Computed values

r2SCAN gives Co₄Ga₃Sn (space group R-3m, rhombohedral) a mean density of states in a window of roughly ±0.4 eV centred on E_F of 0.412 states/eV per atom, a degree of spin polarisation around E_F of 8.30 % and a maximum atom-resolved spin moment of 0.837 μ_B.